First-principles data

When Cd2Hg2SeTe3 [R3m] (+0.75% biaxial strain in the (0001) plane) is calculated with Stillinger-Weber (force field), the atomic volume is 32.6 Å³ per atom.